- PbO in No. 225: DFT (r2SCAN) longitudinal wave velocity of the polycrystalline aggregate 3.839 km/s, transverse acoustic velocity v_T in polycrystalline form 1.973 km/s, θ_D^el 252.1 K
- Sn4As3P in No. 221: PET-OMat-S (machine-learned potential) longitudinal wave velocity of the polycrystalline aggregate 4.324 km/s, transverse acoustic velocity v_T in polycrystalline form 2.472 km/s, θ_D^el 284.3 K
- CsYbBr3 in Pm-3m: hybrid DFT (HSE06) longitudinal wave velocity of the polycrystalline aggregate 2.856 km/s, transverse acoustic velocity v_T in polycrystalline form 1.623 km/s, θ_D^el 161.3 K
- Cs2NaCoC6N6 in No. 225: PET-OMat-S (machine-learned potential) longitudinal wave velocity of the polycrystalline aggregate 3.678 km/s, transverse acoustic velocity v_T in polycrystalline form 1.884 km/s, θ_D^el 227.9 K
- L12-ordered Au3Cu: EAM (force field) longitudinal wave velocity of the polycrystalline aggregate 3.713 km/s, transverse acoustic velocity v_T in polycrystalline form 1.303 km/s, θ_D^el 177.6 K
- TiCo4Cu in No. 216: SevenNet-l3i5 (machine-learned potential) longitudinal wave velocity of the polycrystalline aggregate 5.618 km/s, transverse acoustic velocity v_T in polycrystalline form 3.016 km/s, θ_D^el 437.9 K
- γ′-Ni3Al in No. 221: SevenNet-0 (machine-learned potential) longitudinal wave velocity of the polycrystalline aggregate 5.928 km/s, transverse acoustic velocity v_T in polycrystalline form 3.046 km/s, θ_D^el 453.3 K; vs experimental value: Debye temperature 467 K (Cu3Au type, calorimetric, from fit over 10 to 15 K, heat capacity)
- Lu4NO3 in No. 221: SevenNet-l3i5 (machine-learned potential) longitudinal wave velocity of the polycrystalline aggregate 5.043 km/s, transverse acoustic velocity v_T in polycrystalline form 2.503 km/s, θ_D^el 357.8 K